Simulation summary

a mean-field microkinetic model on optB88-vdW//rev-vdW-DF2 (worse than guessing on published processes) run on thermal ALD of Ru on Ru(10-11) from Ru(acac)2(CO)2, then O2, then H2, doses: 10 Pa for 2 s then 100 Pa for 10 s then 100 Pa for 10 s, with 5 s purges, acac: acetylacetonate (remark: this model missed its lab check; the precursor already loosens a ligand as it lands; the model has no sink for the precursor's carbon, so any that stays limits growth; no sign that the precursor is stable; saturation is unsure, as dense layers rebuild the surface) finished: upper temperature limit of the ALD window (scanned from 50 to 400 °C) = 400 °C